DFT results

Calculations on Mg4Ni2O8Ti (space group No. 139) with HSE06 hybrid DFT yield a theoretical least direct gap of 4.88 eV and a density of 4.39 g/cm³.
Calculations on EuBi2O4Cl (space group P4/mmm) with r2SCAN meta-GGA yield a bulk modulus of 74 GPa.
With r2SCAN meta-GGA, we obtain for Ca2Ni3Si8 (space group No. 38) a formation energy of -0.4 eV per atom.
Calculations on B2HNO2 (space group No. 5) with HSE06 hybrid DFT yield a theoretical band gap of 6.3 eV.
With r2SCAN meta-GGA, we obtain for MgNY2 (space group No. 194) a net magnetic moment of 0.3 μB per atom.
With DFT (PBE), we obtain for Ta5Cu3Si4 (space group Cm) a net magnetic moment of 0.0 μB per atom.
Calculations on Fe2TeO6 (space group P21) with r2SCAN+rVV10 yield a density of 5.76 g/cm³, an energy above competing phases of 30 meV/atom and a cohesive energy of 4.73 eV/atom.
With r2SCANh, we obtain for MgMoO6Sr2 (space group No. 87) a net magnetic moment of 0.0 μB per atom.